Calculated properties

the reaction BN* → B* + N* on Al-terminated Al3Ta(110) by rev-vdW-DF2 (remark: this method missed its lab check) -> barrier height from the adsorbed reactant to the transition state 1.93 eV